Calculations on MgSc2Ni in P4/mmm with MACE-MPA-0 (machine-learned potential) yield a lowest optical phonon at the zone centre (negative if imaginary) of 110.7 cm⁻¹. With HSE06, we obtain for ordered V3Sn0.5Ge0.5 in Pm-3, no. 200 a lowest optical phonon at the zone centre (negative if imaginary) of 120.2 cm⁻¹. Calculations on Al2TaZr3C2 in P-3m1, no. 164 with SevenNet-l3i5 (machine-learned potential) yield a lowest optical phonon at the zone centre (negative if imaginary) of 33.87 cm⁻¹. Calculations on ZnPd2RuSc4 in R-3m, no. 166 with MACE-MPA-0 (machine-learned potential) yield a lowest optical phonon at the zone centre (negative if imaginary) of 80.40 cm⁻¹. Calculations on Al3Ti5 in I4/mcm, no. 140 with PET-OMat-S (machine-learned potential) yield a lowest optical phonon at the zone centre (negative if imaginary) of 50.64 cm⁻¹. With PET-MAD-S 1.6 (machine-learned potential), we obtain for WCaF6 in Fm-3m, no. 225 a lowest optical phonon at the zone centre (negative if imaginary) of 79.85 cm⁻¹. Calculations on Sn2Cd3SeTe4 in Imm2, no. 44 with PET-MAD-S 1.6 (machine-learned potential) yield a lowest optical phonon at the zone centre (negative if imaginary) of -54.54 cm⁻¹. Calculations on Al5RhTi2 in C2/m, no. 12 with PBEsol yield a lowest optical phonon at the zone centre (negative if imaginary) of -61.86 cm⁻¹.